Computed values

Q: What does r²SCAN+U give for monoclinic NiMnO2F2 (P2/c, No. 13)?
A: The gap slope with pressure is 12.4 meV/GPa, the calculated gap slope with log volume is -1.89 eV, the calculated least direct gap slope with log volume is -2.32 eV, the log moment slope with log volume is 0.24 and the hydrostatic bulk modulus is 153 GPa.

Q: What does r²SCAN give for triclinic CdP4O11 (P-1, No. 2)?
A: The gap slope with pressure is 27.9 meV/GPa, the calculated gap slope with log volume is -0.79 eV, the calculated least direct gap slope with log volume is -0.77 eV and the hydrostatic bulk modulus is 28.2 GPa.